DFT results

When defect complex of C_O and H near the interface of amorphous HfO$_{2}$ on amorphous In$_{3}$GaZn$_{2}$O$_{8}$ (d$_{int}$ = 0.5 Å (in a-In$_{3}$GaZn$_{2}$O$_{8}$, from interface #1)) is calculated with TASK (remark: one site in one model; one charge is only metastable; the glass itself may hold the carrier; the passivant doesn't stay bonded at the defect; includes a wider rearrangement of the stack; the same calculation in HSE06 missed its lab check), the thermodynamic transition level ε(+3/+2) relative to the valence band maximum of amorphous In$_{3}$GaZn$_{2}$O$_{8}$ is 2.34 eV.

We ran HISS on defect complex of N_O and H near the interface of amorphous Al$_{2}$O$_{3}$ on amorphous In$_{3}$GaZn$_{2}$O$_{8}$ (d$_{int}$ = 2.4 Å (in a-In$_{3}$GaZn$_{2}$O$_{8}$, from interface #1)) (remark: one site in one model; a metastable level in HSE06; the glass itself may hold the carrier; the passivant doesn't stay bonded at the defect; includes a wider rearrangement of the stack; its depth differs with its charge; the same calculation in HSE06 missed its lab check) and found that its thermodynamic transition level ε(+5/+4) relative to the valence band maximum of amorphous In$_{3}$GaZn$_{2}$O$_{8}$ is 2.61 eV.